{"compound": "gaseous Li(NEt2)", "method": "PBE0-D3(BJ)", "r(Li-N) between the central atom and the ligand [Å]": 1.752, "IAO net atomic charge on the central lithium atom [e]": 0.88, "Bader partial charge on the Li centre [e]": 0.90}
{"compound": "gaseous [Li(NEtMe)]2", "method": "PBE0-D3(BJ)", "r(Li-N) between the central atom and the ligand [Å]": 1.928, "IAO net atomic charge on the central lithium atom [e]": 0.82, "Bader partial charge on the Li centre [e]": 0.89, "d(M···M), M = central atom [Å]": 2.261}